Simulation summary

According to HSE06 on r2SCAN+rVV10 geometries, Y-substituted wurtzite ZnO (cation-site fraction 4.17%) with compensating cation vacancies (cation-site fraction 2.08%) (stress-free, single Zn45Y2O48 special quasirandom structure, collective polarization reversal through the hexagonal-BN-like intermediate) (remark: includes an atom's hop to another site) has a calculated E_gap (at the transition state) of 2.7 eV.
At the r2SCAN meta-GGA level, the H_i–Ta_Hf complex in HZO (Pc, #7) (net spin moment: 1 μB for charge -1, 0 μB for charge -2, metastable defect configuration for charge -1) (remark: such values missed their lab check) shows a structural relaxation energy of the q = -1 state from the atomic positions of the q = -2 state of 1.08 eV, a Huang–Rhys S of the final charge state -1 after a vertical transition at the geometry of charge state -2 of 45, an effective phonon energy at charge -1, -1/-2 configuration coordinate of 19 meV, a structural relaxation energy of the q = -2 state from the atomic positions of the q = -1 state of 0.96 eV, a Huang–Rhys S of the final charge state -2 after a vertical transition at the geometry of charge state -1 of 34 and an effective phonon energy at charge -2, -1/-2 configuration coordinate of 22 meV.
At the optB88-vdW//rev-vdW-DF2 level, SiHCl2 on Si-terminated Mo3Si(110) with 8.9 Cl atoms per nm² preadsorbed (1.35 nm² of surface per periodic cell) (remark: the same calculation in rev-vdW-DF2 missed its lab check on clean surfaces; the layer rearranges into a higher form than its reference, and a lower one may exist) shows a formation energy taking HCl(g), SiH4(g) and H2(g) as reference states of -0.79 eV and an adsorption energy difference from the bare surface (positive if weaker) of 2.05 eV.
According to PBEsol ΔSCF on r2SCAN+rVV10 geometries, a C atom (in C2H3O2; bonded to 2 O and C) of reacted acetic acid (split into C2H3O2 (on Zr) and H (on O)) on surface-hydroxylated m-ZrO2(001) (7.5 OH_br/nm²) (surface concentration Γ = 0.93 nm⁻²) (remark: not checked against measurements; other products may be lower; less sure, as electrons probably drifted into a level that the hole pulls down) has a BE(C 1s) − BE(C 1s, C bonded to 2 O and C in AcOH gas) of -1.83 eV.
According to r2SCAN meta-GGA, diffusion of the N self-interstitial along the Σ9 (221)[1-10] symmetric tilt grain boundary in rock-salt TiN (remark: not checked against measurements) has a migration barrier along [1-10] of 2.88 eV, a migration barrier along [11-4] of 3.28 eV, a lowest activation energy for migration along the boundary minus that in the bulk of 2.24 eV and a migration barrier in the easiest direction minus the bulk's, plus the segregation energy of -3.14 eV.
According to r2SCAN-D4/SMD//B3LYP-D4, the Sn(OH)3–OIn(OH)2(H2O) cluster model of an oxide of In, Ga, Zn or Sn (cf. IGZO, ITO) with its Sn–O bond cleaved by HF2⁻ in aqueous solution (3 additional explicit H₂O, etchant at 1 mol L⁻¹, path starting with binding of the new group at the metal center) (remark: this method missed its lab check; the metal has fewer neighbors than in many solids, so may react far more easily than its film; the metal may hold too few waters; ωB97M-V's barriers on metals are below measured ones; forms with a further bridge, which can be much lower, were left out) has an effective activation Gibbs energy at 25 °C (maximum rise above the lowest preceding minimum, reactants included) of 67.1 kJ mol⁻¹ and a common logarithm of the transition-state theory (TST) rate per bond per second in 1 molar etchant at 25 °C of 1.0.
At the one-shot HSE06 on r2SCAN+rVV10 orbitals and geometries level, an isolated slab with 6 metal-atom layers built from bulk P21/c Hf0.5Zr0.5O2 in the (-111) orientation (Hf/Zr alternating plane by plane, clean surfaces, 1 substitutional Be at Hf sites with 1 O vacancy in a 44 Å² lateral cell, dopants in the second cation layer from the surface) (remark: the same calculation in r2SCAN+rVV10 missed its lab check; includes a move of the O vacancy to the surface) shows a ΔE_seg(Be) relative to the middle of the film, < 0 if favorable of -0.476 eV per Be.
At the HSE06 hybrid DFT level, Ga on P's site in zinc-blende InP (F-43m) (charge 0, spin 1, about C3v symmetry, nucleus: P with 4 In at 2.53 to 2.56 Å, 4.34 Å from the atom with the most spin, mean of 3 alike) (remark: the ground state is unsure; the isotropic part lacks core polarization) shows a ³¹P HFC Axx (principal value of smallest magnitude) of 1.67 MHz, a ³¹P hyperfine parameter Ayy (principal value of intermediate magnitude) of 3.01 MHz and a largest-magnitude principal value of the ³¹P hyperfine tensor of 17.8 MHz.
According to DFT (PBEsol), diffusion of the pair of substitutional Al and a vacancy on Si sites along the (113) twin boundary in C54 TiSi2 (axes labelled shortest to longest as a, b, c) (remark: not checked against measurements; may depend on the cell's width) has a migration barrier along [1-10] of 1.46 eV, an Em in the plane, perpendicular to [1-10] of 2.46 eV, a lowest activation energy for migration along the boundary minus that in the bulk of 0.66 eV and a migration barrier in the easiest direction minus the bulk's, plus the segregation energy of -1.95 eV.
According to LAK on r2SCAN geometries, an In atom (bonded to 7 O; to 6 O without the defect; 3.09 Å from the defect) at interstitial H (charge -1; as a hydroxyl; nearest metals Zn at 2.6 Å, In at 2.9 Å, In at 2.9 Å, Ga at 3.0 Å and In at 3.1 Å) in a-In–Ga–Zn–O with cation ratio In:Ga:Zn = 3:1:1 (remark: such values missed their lab check, which had only other elements; a learned potential made the glass; it may ionize in a larger cell; metals trap two of the electrons, and in HSE06 such forms are almost never as stable as charge +1) has a ¹¹⁵In quadrupolar coupling constant C_Q of -211 MHz.
According to HSE06 on r2SCAN geometries, a Ga atom (bonded to 4 O; 2.49 Å from the defect) at interstitial H (charge +1; as a hydroxyl; nearest metals Ga at 2.3 Å, Ga at 2.5 Å, Ga at 2.5 Å, Ga at 2.7 Å and Zn at 2.8 Å) in amorphous Ga-Zn oxide (Ga:Zn = 2:1) (remark: such values missed their lab check; a learned potential made the glass; includes a lasting rearrangement of the glass) has a quadrupole interaction constant C_Q of the ⁷¹Ga nucleus of 6.8 MHz.
According to RPBE, Cl diffusion along the Σ13 (431)[-111] symmetric tilt grain boundary in fcc Cu (remark: the same calculation in r2SCAN missed its lab check) has a relative energy of substitutional Cl, referenced to the most stable Cl state there of 0.05 eV, a relative stability of the Cl_Cu–V_Cu pair (energy above the most stable Cl state there) of 0.00 eV and an E(Cl interstitial or interstitialcy) − E(most stable Cl state there) of 0.17 eV.